Simulation summary

GaAl<sub>3</sub>N<sub>4</sub> (Pmn2<sub>1</sub>), N<sub>Ga</sub> defect / r²SCAN with HSE06 band edges / number of unpaired electrons per defect of charge +2 0.00 / number of unpaired electrons per defect of charge +1 1 / number of unpaired electrons per defect of charge 0 0.00 / number of unpaired electrons per defect of charge -1 1 / number of unpaired electrons per defect of charge -2 0.00 / number of unpaired electrons per defect of charge -3 1